Calculated properties

formula & case & theory & remark & result \\
\hline
H interstitial near the interface between h-BN and monolayer WSe2 & 0.5 Å from interface 2 on the monolayer WSe2 side, q = +1: bonded to 1 N, q = -1: bonded to 1 B & HISS & one site in one model; includes a wider rearrangement of the stack; not converged with the cell's size; the same calculation in HSE06 missed its lab check & transition level above valence band of monolayer WSe2 (+1/-1) 1.46 eV \\
V_O near the interface of amorphous Al2O3 deposited on monolayer WSe2 & distance to interface 1 = 2.1 Å, in a-Al2O3, Al coordination number 3 & r2SCAN+rVV10 & one site in one model; a metastable level in HSE06; the same calculation in HSE06 missed its lab check & transition level above valence band of monolayer WSe2 (+1/0) 1.08 eV \\
H at an interstitial site near the interface between the WSe2 monolayer and its amorphous HfO2 overlayer & 0.3 Å from interface 1 on the monolayer WSe2 side, q = +1: bonded to 1 O, q = -1: bonded to 1 Hf & HSE06+D3(BJ) & one site in one model; this method missed its lab check & transition level above valence band of monolayer WSe2 (+1/-1) 1.59 eV; transition level below conduction band of monolayer WSe2 (+1/-1) 0.16 eV; transition level above valence band of amorphous HfO2 (+1/-1) 3.95 eV; transition level below conduction band of amorphous HfO2 (+1/-1) 1.60 eV \\